Simulation summary

clean Cu(111) single-crystal surface, ordered monolayer of the carboxylic acid C9H18O2 (R-COOH → RCOO* + ½ H2, R = octyl), molecular coverage 3.64 nm⁻², 1 per periodic cell by optB88-vdW on rev-vdW-DF2 geometries (remark: this kind of calculation missed its lab check; such changes were mostly too negative; noisy by about 0.05 eV) -> work function shift ΔΦ on coating -0.90 eV